r2SCAN gives the 99Ru Mössbauer effect in orthorhombic RuSn2Y2 in Ibam an isomer shift against Ru metal (Ru) of -0.37 mm/s, a quadrupole coupling (Ru) of 0.49 mm/s, a field gradient Vzz (Ru) of 6.31 ×10²¹ V/m² and a field gradient's asymmetry (Ru) of 0.67. r²SCAN+rVV10 predicts that orthorhombic AgPu2RbS4 in Cmcm has a field gradient Vzz (Rb) of 1.12 ×10²¹ V/m², a field gradient's asymmetry (Rb) of 0.94, a quadrupole coupling size (Rb) of 3.62 MHz, a highest NQR line (Rb) of 2.06 MHz, a field gradient Vzz (Ag) of -3.55 ×10²¹ V/m² and a field gradient's asymmetry (Ag) of 0.55.